DFT results

| Crystal | Space group | Case | Method | Remark | Result | expt. |
|---|---|---|---|---|---|---|
| beta-silicon nitride | P6<sub>3</sub>/m | +0.5% uniaxial strain along [0001] | r²SCAN | - | calculated direct band gap 5.122 eV | unstrained Si3N4 (c (cubic), Fd-3m): band gap = 4.8 eV |
| Cl<sub>6</sub>K<sub>2</sub>LiSb | Fm-3m | - | r²SCAN | - | ρ<sub>calc</sub> 2.563 g/cc; mean distance to the closest neighbouring atom 2.751 angstrom; a 10.28 angstrom; average distance from the Li site to its 6 nearest neighbors 2.516 angstrom | - |
| ZrWSn2Se4S4 | C2/m | +0.75% biaxial strain in the (100) plane | MS2 | doubtful: the average over energy may be far from the value at the Fermi level itself, and can even change the other way | electronic density of states near the Fermi level (within about 0.4 eV) 0.423 states/eV per atom | - |
| SiGe7 | P-43m | +1.6% biaxial strain in the (111) plane | Tersoff (force field) | - | minimum optical phonon frequency ω<sub>min</sub> at the Γ point (imaginary modes negative) 155.4 cm⁻¹ | - |
| ordered Mg<sub>0.5</sub>Zn<sub>0.5</sub>Sc<sub>2</sub>Se<sub>4</sub> | F-43m | -3% biaxial strain in the (001) plane, other dimensions held | PBEsol | - | mean distance to the closest neighbouring atom 2.489 angstrom; min. Zn–1NN distance 2.405 angstrom; longest Zn–neighbour distance in the first coordination sphere 2.405 angstrom | - |
| N<sub>3</sub>NbTa<sub>5</sub> | Cm | - | r²SCAN | - | formation energy per atom -1.05 eV per atom | - |
| lithium disulfide | P-62m | - | AM05 | - | calculated bandgap energy 0.00 eV | - |
| AsO<sub>4</sub>P | Pnma | -3% biaxial strain in the (100) plane | HSE06@PBE | - | calculated direct band gap 6.564 eV | - |
| thoria | Fm-3m | +2% biaxial strain in the (001) plane | PBEsol | doubtful | conduction-band effective mass 1.38 m₀ | - |
| ordered Ge<sub>1.5</sub>Si<sub>1.5</sub>N<sub>4</sub> | R3 | +1.6% biaxial strain in the (0001) plane, other dimensions held | PET-MAD-S 1.6 (machine-learned potential) | - | strain energy per atom 10.02 meV/atom; mean in-plane normal stress in the tension-positive convention 9.282 GPa | - |
| Sn2SbCl | P-6m2 | - | HSE06 | - | calculated bandgap energy 0.00 eV | - |
| GaO<sub>6</sub>Sc<sub>3</sub> | R3 | -1.5% biaxial strain in the (11-20) plane | r²SCAN | - | cell volume per atom 11.1 Å3/atom | - |
| wurtzite GaN | P63mc | -1% biaxial strain in the (0001) plane | HSE06+D3(BJ) | - | calculated direct band gap 3.039 eV | unstrained GaN (hexagonal, P63mc): band gap = 3.5 eV (0 K) |
| Cd4GeSiO8 | I-4 | - | HSE06 | - | calculated direct band gap 2.923 eV | - |
| InN<sub>4</sub>Sc<sub>2</sub>Y | P4mm | at 2.5 GPa | HSE06 | - | calculated bandgap energy 1.44 eV | - |
| Pb2SnTe4 | Ama2 | - | PBE0@PBE | - | calculated bandgap energy 1.72 eV | - |
| ordered In<sub>0.5</sub>Ga<sub>0.5</sub>S<sub>0.5</sub>Se<sub>0.5</sub> | P-3m1 | +3.6% biaxial strain in the (0001) plane, other dimensions held | PET-MAD-S 1.6+D3(BJ) (machine-learned potential) | without LO-TO splitting | maximum zone-center phonon frequency (no LO-TO splitting) 289 cm⁻¹ | - |
| Sr2TiNbO6 | P4/mmm | +2.4% biaxial strain in the (100) plane | PBEsol | - | electronic density of states near the Fermi level (within about 0.2 eV) 0.217 states/eV per atom; strain energy per atom 14.32 meV/atom; mean in-plane normal stress in the tension-positive convention 7.572 GPa | - |
| Sb<sub>3</sub>ScSe<sub>4</sub>Te<sub>2</sub> | R3m | -2% uniaxial strain along [0001] | PBE+D3(BJ) | - | a 4.067 angstrom; lattice constant c 56.19 angstrom; ρ<sub>calc</sub> 6.073 g/cc; mean distance to the closest neighbouring atom 2.849 angstrom; min. Sc–1NN distance 2.674 angstrom; longest Sc–neighbour distance in the first coordination sphere 2.829 angstrom | - |
| ordered SnZr<sub>0.5</sub>Ti<sub>0.5</sub>O<sub>3</sub> | P4mm | - | PBE | doubtful | conduction-band effective mass 0.50 m₀ | - |
| F<sub>6</sub>InK<sub>3</sub> | Fm-3m | - | LDA | - | conduction-band effective mass 0.57 m₀ | - |
| S<sub>3</sub>Se<sub>3</sub>Sn<sub>2</sub>Zr | - | sheet | LDA | doubtful | electron affinity χ 6.10 eV | - |
| ordered Ba<sub>0.5</sub>Sr<sub>0.5</sub>Hf<sub>0.5</sub>Ti<sub>0.5</sub>O<sub>3</sub> | Pmmm | - | MACE-MPA-0 (machine-learned potential) | - | cell volume per atom 13.6 Å3/atom | - |
| Ba<sub>2</sub>CaO<sub>9</sub>Sn<sub>3</sub> | P-3m1 | - | rigid-ion Morse (force field) | - | bulk modulus B 155 GPa | - |